| compound | space group | theory | remark | highest zone-center phonon frequency [cm⁻¹] |
|---|---|---|---|---|
| GaLa2NiO6 | #148 | DFT-PBEsol | without LO-TO splitting | 672 |
| Cs3NbO4 | Imm2 | DFT-r2SCAN | without LO-TO splitting | 827 |
| GaIrLa2Sb | #123 | DFT-PBEsol | without LO-TO splitting | 343 |
| CaGaN3Sr2 | #123 | SevenNet-l3i5 (machine-learned potential) | without LO-TO splitting | 834 |